Computed values

Formula & Symmetry & Functional & Result \\
\hline
La6Sb3Se2S & C2/m & r2SCAN+rVV10 & resistivity times mean free path along worst axis 28.3 ×10⁻¹⁶ Ω m² \\
Pd$_{5}$Ni$_{5}$Fe$_{2}$ & C2/m & DFT (r2SCAN) & magnetisation 0.89 T; spin polarisation at Fermi level -59 % \\
Rh$_{6}$CaSb$_{3}$As & P-6m2 & DFT (r2SCAN) & mean Bader charge (Ca) 1.40 e; mean Bader charge (Rh) -0.37 e; mean Bader charge (Sb) 0.24 e; mean Bader charge (As) 0.10 e \\
La$_{5}$Ge$_{2}$Sb$_{2}$ & Cmce & r2SCAN+rVV10 & mean Bader charge (La) 1.38 e; mean Bader charge (Ge) -1.77 e; mean Bader charge (Sb) -1.68 e \\
TaTe$_{3}$ & P2$_{1}$/m & r2SCAN+rVV10 & states at the Fermi level per eV per atom of its element (Ta 5d) 0.40; states at the Fermi level per eV per atom of its element (Te 5s) 0.005; states at the Fermi level per eV per atom of its element (Te 5p) 0.096 \\
Cu2MgGaS4 & I-42m & DFT (r2SCAN) & states at the Fermi level per eV per atom of its element (Cu 3d) 1.12; states at the Fermi level per eV per atom of its element (Ga 4s) 0.004; states at the Fermi level per eV per atom of its element (Ga 4p) 0.034; states at the Fermi level per eV per atom of its element (S 3p) 0.63 \\
Ga$_{3}$IrCo$_{2}$Zr$_{3}$ & P-62m & DFT (r2SCAN) & unscreened plasma energy of free electrons 2.74 eV; least unscreened plasma energy over polarisations 2.33 eV; lowest plasmon 17.25 eV; sunlight absorbed by an opaque piece 48 %; daylight through a 10 nm film 16 %; width of hyperbolic range 0.00 eV \\
Ag$_{3}$AsSe$_{4}$ & P-43m & r2SCAN+rVV10 & interband ε2 (0.5 eV) 11; interband ε2 (0.75 eV) 17; interband ε2 (1 eV) 8.2; interband ε2 (1.25 eV) 3.7; interband ε2 (1.5 eV) 2.8; interband ε2 (2 eV) 4.1 \\